Calculated properties

[r²SCAN] low-density amorphous InGaZnO4 (5.24 g/cm³), O atom (neighbours Ga at 1.84 Å (which has 4 O), Ga at 1.89 Å (3 O), Zn at 1.99 Å (4 O); 2.87 Å from the defect) at an O vacancy (charge +1; the missing O was bonded to 2 Ga and 1 Zn; nearest metals Ga at 1.7 Å, Ga at 1.8 Å, Zn at 3.3 Å, Ga at 3.9 Å and In at 3.9 Å) (remark: a learned potential made the glass; this form is never the stable one in HSE06): s-like net spin within the atom's PAW radius = 0.008 electrons, p-orbital spin population in the atom's PAW sphere = 0.041 electrons